DFT results

C2H6 adsorbed on bare Ni(111), coverage 1.20 per nm², intact
functional: r2SCAN+rVV10
slab deformation energy: 0.00 eV
deformation energy of the adsorbate: 0.01 eV
adsorbate-surface interaction energy E$_{int}$ at the adsorbed geometry: -0.32 eV
nonlocal vdW term of the adsorption energy: -0.21 eV

SiH$_{2}$ adsorbed at the bare (100) face of cubic TaN, distorted, coverage 0.65 × 10¹⁴ cm⁻², molecular state
functional: r2SCAN+rVV10
remark: the thin slab distorts; the surface is metastable, as it has a lower form; a bond of the surface opens
slab deformation energy: 2.34 eV
deformation energy of the adsorbate: 0.11 eV
adsorbate-surface interaction energy E$_{int}$ at the adsorbed geometry: -7.21 eV
nonlocal vdW term of the adsorption energy: -0.04 eV
change in zero-point energy upon adsorption: 0.22 eV
highest-frequency harmonic mode of the adsorbate: 2205 cm^-1